Calculated properties

trigonal ZnS in P3m1 was studied in DFT (r2SCAN), where its αe equals 0.526, its electron-polaron binding energy Eb equals 22 meV, its electron polaron mass equals 0.21 m0 and its mean energy of the longitudinal polar phonons equals 42 meV.
Within DFT (r2SCAN), tetragonal InGeSbO₆ in P4₂nm (at 300 kelvin) is found to have a cutoff frequency for 50% of the phonon heat transport of 85 1/cm and a cutoff frequency for 90% of the phonon heat transport of 212 1/cm.
Within DFT (r2SCAN), orthorhombic CuLaCaSeS₂ in Cmcm is found to have a highest polar longitudinal optical phonon frequency of 307 1/cm.
cubic Pt₂Y₂O₇ in Fd-3m (at 300 kelvin) was studied in DFT (r2SCAN), where its ω at 50% κph accumulation (100 nm grains) equals 88 1/cm and its ω at 90% κph accumulation (100 nm grains) equals 197 1/cm.
monoclinic SnZnAg₂Te₃S in Cm was studied in r²SCAN+rVV10, where its vib. free energy (50 K) equals 21 meV per atom, its vib. free energy (100 K) equals 13 meV per atom, its vib. free energy (200 K) equals -16 meV per atom, its vib. free energy (298 K) equals -57 meV per atom, its vib. free energy (600 K) equals -225 meV per atom and its vib. free energy (1000 K) equals -508 meV per atom.
Mg6Se5S in C2/m was studied in DFT (r2SCAN), where its Mg root mean square displacement (1D RMSD) at 298 K equals 0.104 angstrom, its Se root mean square displacement (1D RMSD) at 298 K equals 0.086 angstrom and its S root mean square displacement (1D RMSD) at 298 K equals 0.088 angstrom.
Within DFT (r2SCAN), Sr2CaIrO6 in I4/m (remark: has imaginary modes; without LO-TO splitting) is found to have a highest phonon wavenumber at q = 0 (without LO–TO splitting) of 772 1/cm.
trigonal Mg₅Te₄S in P3m1 was studied in r²SCAN and r²SCAN+rVV10 (remark: signs depend on the cell's orientation), where its electronic contribution to the electro-optic coefficient r33 equals 0.98 pm/V, its electronic contribution to the electro-optic coefficient r13 equals -0.66 pm/V, its electronic contribution to the electro-optic coefficient r51 equals -0.65 pm/V and its electronic contribution to the electro-optic coefficient r22 equals 0.05 pm/V.
spinel CdY₂S₄ was studied in hybrid DFT (HSE06), where its ε∞ equals 5.25, its n equals 2.29, its double refraction equals 0.000, its below-gap reflectance equals 0.154 and its αel equals 24.6 Å³ per formula unit.
monoclinic RbSb₂ in C2/m was studied in r²SCAN+rVV10, where its Rb-projected mean phonon frequency equals 63 1/cm and its Sb-projected mean phonon frequency equals 101 1/cm.
Within HSE06 + SOC, electrons in PbSe in Cmcm is found to have a S (300 K, doping 1e+18 cm⁻³) of -432 μV/K, a S (300 K, doping 1e+19 cm⁻³) of -244 μV/K, a S (300 K, doping 1e+20 cm⁻³) of -116 μV/K and a S (300 K, doping 1e+21 cm⁻³) of -45 μV/K.
Tl2PdCl6 in Fm-3m was studied in r²SCAN+rVV10, where its specific heat cv at 298 K equals 0.290 J/(g K).
BaLaBiNiO6 in P1 was studied in r²SCAN+U, where its Ba root mean square displacement (1D RMSD) at 298 K equals 0.078 angstrom, its La root mean square displacement (1D RMSD) at 298 K equals 0.085 angstrom, its Bi root mean square displacement (1D RMSD) at 298 K equals 0.060 angstrom, its Ni root mean square displacement (1D RMSD) at 298 K equals 0.070 angstrom and its O root mean square displacement (1D RMSD) at 298 K equals 0.095 angstrom.
Within DFT (r2SCAN), trigonal TaCaSbO₆ in P-31c (at 600 kelvin) is found to have a median free path ℓ of the phonons that carry heat of 15 nm, a median velocity of the phonons responsible for heat conduction of 2.9 km/s and a median heat-carrier lifetime of 5.4 ps.
monoclinic Na₂C₂O₄ in P2₁/c was studied in DFT (r2SCAN), where its αe equals 7.96 and its mean energy of the longitudinal polar phonons equals 43 meV.
La5Pb3P in P63/mcm was studied in r²SCAN + SOC (remark: The undoped crystal's own electrons and holes change the coefficient by 10 μV/K or more up to 10²⁰ per cm³ at 300 K, up to 10²¹ at 600 K and up to 10²¹ at 900 K, and the second set's often at heavier doping and lower temperature too. Those values, of which some even have their sign reversed, hang on the gap, and on giving electrons and holes the same relaxation time. r2SCAN can close a real gap. HSE06 gives these bands no gap), where its Seebeck coefficient at zero doping and 300 K with 1/τ(E) ∝ DOS(E) equals -8 μV/K, its Seebeck coefficient at zero doping and 600 K with 1/τ(E) ∝ DOS(E) equals 2 μV/K and its Seebeck coefficient at zero doping and 900 K with 1/τ(E) ∝ DOS(E) equals -10 μV/K.